Simulation summary

* Ca8Pd7Ag (space group Pm-3m, #221): GGA-PBEsol theoretical density 5.74 g/cm³, formation energy with respect to competing phases 19 meV per atom, total density of states (TDOS) at E_F 0.38 per eV per atom
* Ni2Be3Si (space group P-3m1, #164): r²SCAN theoretical density 5.16 g/cm³, formation energy with respect to competing phases 44 meV per atom, cohesive energy per atom 4.56 eV per atom, total density of states (TDOS) at E_F 0.24 per eV per atom
* CaNpO4 (space group C2/m, #12): r2SCAN+U theoretical density 7.40 g/cm³, formation energy with respect to competing phases 23 meV per atom
* K2TiCl6 (space group P21/c, #14), ISPIN = 1: r2SCAN+U+rVV10 theoretical density 2.46 g/cm³ [expt.: K2TiCl6 (Fm-3m): density = 2.4 g/cm³ (298 K)]